{"formula": "indium gallium aluminum nitride (In2GaAl3N6)", "sg": "No. 157", "case": "(10-10) surface, 14.8 Å thick film", "xc": "PBE", "IP [eV]": 5.2}
{"formula": "Be1 P2 Si1", "case": "(11-20) slab, film thickness ~11 Å, plane indexed on the ordered lattice", "xc": "PBEsol+D3", "IP [eV]": 5.2}
{"formula": "hafnia(100)", "sg": "No. 137", "case": "5.4 Å thick film", "xc": "optB88-vdW", "IP [eV]": 5.0}
{"formula": "In2 S1 Se1", "sg": "No. 8", "case": "nanosheet, 3 monolayers", "xc": "PBE+D3(BJ)", "IP [eV]": 5.6}